Calculated properties

When B3 Cs1 F12 Mg1 in R-3, no. 148 is calculated with r2SCAN, the high-frequency dielectric constant ε∞ (r2SCAN) is 1.81.